Calculated properties

PBE gives laitakarite (Bi4Se3) (remark: doubtful: it includes the strain energy of another functional's geometry) a heat of formation of -0.27 eV atom⁻¹. In experiments on Ge (Fd-3m), the microindentation hardness is 7.85 GPa (single crystal), the longitudinal speed of sound is 5.5 km/s (single crystal), the transverse speed of sound is 3.26 km/s and the Debye temperature is 375 K (0 K, from elastic constants). GFN1-xTB (tight binding) gives diamond-cubic Ge in Fd-3m a calculated Vickers hardness (empirical relation) of 4.953 GPa, a longitudinal wave speed c_L in a polycrystal of 4.783 km/s, an aggregate shear-wave velocity V_S of 2.575 km/s and a θ_D from the mean sound velocity of 295.2 K. HSE06 gives Li5ScN2Te in P4/mmm (same cell size and shape as Li5GaN2Te) a theoretical E_g^dir of 1.229 eV. PBEsol predicts that Li2TaNbO6 in R3 (under biaxial strain of +1.6% in the (0001) plane) has a theoretical energy band gap of 3.52 eV.